First-principles data

Calculations on the gas-phase protolysis CoCp(CO)2 + HI → CoI(CO)2 + CpH with ωB97X-D3(BJ) yield a Co-C distance (reacting bond in the first reactant) of 2.06 Å, a Co-C Mayer bond order (reacting bond in the first reactant) of 2.08, a Hirshfeld charge on the Co in the first reactant of 0.00 e, a H-I distance (reacting bond in the second reactant) of 1.61 Å and a H-I Mayer bond order (reacting bond in the second reactant) of 0.99.
Calculations on the reaction Si-Si + H2 → Si-H + H-Si of one molecule with one Si-Si bond in amorphous Si:H at 10 at.% H concentration (cell composition H₁₂Si₁₀₈) (single site chosen for low TS energy: bond length 2.34 Å, attacked Si bound to 4 Si, leaving Si bound to 4 Si at 93°, 104° and 139° to the reacting bond) with rev-vdW-DF2 on r2SCAN+rVV10 geometries (remark: the same calculation in r2SCAN+rVV10 missed its lab check on reaction energies; a learned potential made the glass; some cells of the glass have a lower form) yield a reaction energy (from the free gas and the empty glass, negative if favourable) of 0.28 eV.
Calculations on the reaction CH2OH* → CH2* + OH* on Si-terminated tetragonal WSi2(112) with harmonic transition-state theory on optB88-vdW//rev-vdW-DF2 (remark: the same calculation in rev-vdW-DF2 missed its lab check on barriers; the surface itself rearranges) yield a log10 of the backward rate constant in s⁻¹ (300 °C, per site at unit coverages) of -7.9.
Calculations on a Zn monovacancy in IGZO [P2/m, No. 10] (cation-ordered cell, M = 1 μB at charge +1, M = 0 μB at charge 0) with r2SCAN meta-GGA (remark: one charge is never the lowest (negative U); from an extrapolated curve; such barriers missed their lab check, and real ones can be far lower) yield a classical capture barrier from the configuration-coordinate curves (electron capture at charge +1) of 0.01 eV, a Marcus capture barrier (electron capture at charge +1) of 0.06 eV, a classical capture barrier from the configuration-coordinate curves (hole capture at charge 0) of 0.07 eV and a Marcus capture barrier (hole capture at charge 0) of 0.11 eV.
With PBE0-D3(BJ)/SMD//B3LYP-D4, we obtain for the aqueous cleavage of the Si-O bond of Si(OPO(OH)2)(OSiH3)2-OSiH3 (a cluster model of SiO2) by HF2⁻ (1 M etchant, 3 more waters treated explicitly, associative channel) (remark: this method missed its lab check) a Gibbs energy of the reactant complex relative to the separated reactants (25 °C) of -22.8 kJ/mol, a Gibbs energy of the first transition state relative to the separated reactants (Si-F forms and H transfer, 25 °C) of 12.5 kJ/mol, a Gibbs energy of the first intermediate relative to the separated reactants (adduct, 25 °C) of 2.0 kJ/mol, a Gibbs energy of the second transition state relative to the separated reactants (2 H transfers, 25 °C) of 5.8 kJ/mol, a Gibbs energy of the second intermediate relative to the separated reactants (adduct, 25 °C) of 5.8 kJ/mol and a Gibbs energy of the third transition state relative to the separated reactants (Si-O breaks, 25 °C) of 10.1 kJ/mol.
With LAK on r2SCAN geometries, we obtain for an O atom (bonded to 2 Ga and 1 Zn; 3.90 Å from the defect) at interstitial H (charge -1; as a hydroxyl; nearest metals Zn at 2.4 Å, Zn at 2.5 Å, Zn at 2.6 Å, Zn at 2.8 Å and Ga at 2.8 Å) in amorphous Ga-Zn oxide (Ga:Zn = 2:1) (remark: such values missed their lab check; a learned potential made the glass; metals trap two of the electrons, and in HSE06 such forms are almost never as stable as charge +1; includes a lasting rearrangement of the glass) a quadrupole coupling C_Q of ¹⁷O of 4.55 MHz.
Calculations on the gas-phase ion-pair formation e⁻ + AlMe2(dmae) → AlMe(dmae)⁺ + CH3⁻ + e⁻ (dmae: 2-dimethylaminoethoxo) with B2GP-PLYP-D3(BJ)//ωB97X-D3(BJ) (remark: not checked against measurements) yield a thermochemical threshold energy at 0 K of 8.50 eV.
Calculations on the reaction H* + H* → H2(g) (recombinative desorption) at an adatom and the nearest rest atom (N-H and Al-H) on H-covered AlN(0001)-2×2 with N adatoms (A_cell = 1.00 nm²) with rev-vdW-DF2//r2SCAN+rVV10 (remark: not checked against measurements) yield a reaction energy (to the separated products) of 2.78 eV, a reaction energy (to the adsorbed products, before desorption) of 2.62 eV and a desorption energy of the gaseous product of 0.16 eV.
Calculations on an O atom (bonded to 1 Ga and 3 Zn; to 1 Ga and 2 Zn without the defect; 2.30 Å from the defect) at an O vacancy (charge +2; the missing O was bonded to 1 Ga and 3 Zn; nearest metals Ga at 2.1 Å, Zn at 2.2 Å, Zn at 2.2 Å, Zn at 2.2 Å and Ga at 3.0 Å) in amorphous Ga-Zn oxide (Ga:Zn = 1:1) with r2SCAN meta-GGA (remark: not checked against measurements; a learned potential made the glass; includes a lasting rearrangement of the glass; without the cell's charged background, about 0.2 eV higher per unit of positive charge; with the core hole its sign may differ) yield an initial-state O 1s binding-energy shift (relative to its element's mean in the defect-free film) of 0.29 eV and an initial-state O 1s binding-energy shift (relative to the same atom without the defect) of 0.56 eV.
Calculations on the lithium–antimony neutral-atom pair in isolation (minimum-energy electronic state among those found) with scalar-relativistic r2SCAN yield a highest occupied orbital energy (0.35 Å apart) of -6.96 eV, a highest occupied orbital energy (0.4 Å apart) of -7.12 eV, a highest occupied orbital energy (0.45 Å apart) of -7.25 eV, a highest occupied orbital energy (0.5 Å apart) of -7.29 eV, a highest occupied orbital energy (0.6 Å apart) of -6.90 eV and a highest occupied orbital energy (0.7 Å apart) of -6.45 eV.
Calculations on one W atom on suspended graphene with a C mono-vacancy under 2% tensile biaxial strain with HSE06+rVV10 on r2SCAN+rVV10 geometries (remark: the same calculation in r2SCAN+rVV10 missed its lab check) yield a binding energy (at its deepest site, against the free atom, positive if bound) of 9.21 eV, an energy relative to the free atom (at the transition state for passing through) of -5.62 eV, an energy relative to an adatom on the pristine sheet (at its deepest site) of -8.54 eV and an energy relative to an adatom on the pristine sheet (at the transition state for passing through) of -4.95 eV.
Calculations on an O vacancy near the interface of monoclinic ZrO₂ with its (001) face on amorphous SiO₂ (a-SiO₂ side, 0.6 Å from interface 1, local coordination 1 Si + 1 Zr) with HSE06 hybrid DFT (remark: one site in one model; one charge is only metastable; this method missed its lab check; includes rebonding) yield a vertical level above valence band of monoclinic ZrO2 (charge -2 to -1) of 4.60 eV, a relaxation energy after the vertical transition (charge -2 to -1) of 1.02 eV and a mass-weighted displacement ΔQ between the charge states (-1/-2) of 3.7 amu^½ Å.
With rev-vdW-DF2, we obtain for Sn in place of one Ir atom 4.4 Å below the Ir(111) surface a height of Sn above the clean surface's top atoms of -4.38 Å, a displacement of Sn from the lattice site of 0.02 Å, a distance from Sn to the nearest Ir of 2.76 Å, a Bader charge of Sn of 1.05 e and a largest displacement of a host atom of 0.10 Å.
Calculations on the band of the antisymmetric N-C stretch of CH3 bonded to N (mixed with the rock of CH3 bonded to N; skeletal bend at Si bonded to C, two N and O; the lower in wavenumber of 2 such; one mode per cell) at the reacting site after the step O-H* + SiMe2(NMe2)2 → O-SiMe(NMe2)2* + CH4 on (101) surface of α-cristobalite SiO₂ with 4.9 Q³ silanols/nm² (1.6 nm² per periodic cell) with DFT (PBEsol) (remark: the product may have lower forms) yield a mean length of the stretching bonds of 1.465 Å.
With RPBE + defect scattering theory, we obtain for off-center S on the Ti site in titanium disilicide [Fddd, No. 70] (a < b < c axis setting) (remark: not checked against measurements) a residual resistivity in the dilute limit (averaged over directions) of 24.0 μΩ cm per at.%.
With r2SCAN+rVV10, we obtain for P21/c ZrO₂ with 3.12% of the cations replaced by Ba, charge-balanced by O vacancies at 1.56% site concentration (fully relaxed Zr₃₁BaO₆₃ supercell, one special quasi-random structure) a mean Born effective charge of Ba of 2.90 e, a mean Born effective charge of Zr of 5.29 e and a mean Born effective charge of O of -2.65 e.